Task: estimate the r2SCAN meta-GGA result for a Si dangling bond (backed by two Si and one Ge) with added SH near the interface of HfO2/SiO2 on Si0.75Ge0.25(001) strained to Si (depth 0.5 Å in Si0.75Ge0.25 from interface 1, upper Si0.75Ge0.25(001)/SiO2 interface) (remark: one site in one model; the site was built around H, so may be tight; a lower structure may be missing; its depth differs with its charge; not checked against measurements).
Answer: passivation reaction energy (negative if exothermic) exchanging atoms with orthorhombic S8 and H2 molecules (Fermi level at mid-gap of Si0.75Ge0.25) -1.84 eV and passivation energy using H2S, liberating 1/2 H2, negative when exothermic, with EF at gap centre of Si0.75Ge0.25 -1.56 eV